Computed values

r²SCAN run on MgCr₃VS₈ [R3m] finished: modulus of rigidity = 31 GPa, Young's modulus E = 81 GPa
r²SCAN run on MgIn₂Te₂Se₂ [C2] finished: theoretical density = 4.85 g cm⁻³, E_compound − E_competing phases = 35 meV per atom, cohesive energy E_c = 3.07 eV/atom
an optimally tuned hybrid with spin-orbit coupling run on orthorhombic CaHfO3 [Pnma] finished: calculated band-gap energy = 6.98 eV
r2SCAN, quasi-harmonic to first order run on γ-MoC [P-6m2] finished: coefficient of linear thermal expansion parallel to c at 300 K from DFT with the r2SCAN functional = 3.7 10⁻⁶/K; vs observed: MoC (hexagonal): linear thermal expansion coefficient 5.76 10⁻⁶/K
G0W0 from r2SCAN (with r2SCAN's spin-orbit coupling added) run on chalcopyrite MgSnAs₂ [I4̄2d] finished: smallest direct bandgap in single-shot GW (G₀W₀) with spin–orbit effects = 1.42 eV, calculated E_g,dir − E_g (G0W0+SOC) = 0.00 eV
HSE run on MgHfO₃ (magnesium hafnate) [R3c] finished: E_f = -3.27 eV/atom
r²SCAN run on BaGdSb [P4/nmm], (001) surface finished: WF = 2.10 eV
r²SCAN run on Ti₁₀OsSb₅ [I422] finished: calculated band-gap energy = 0.00 eV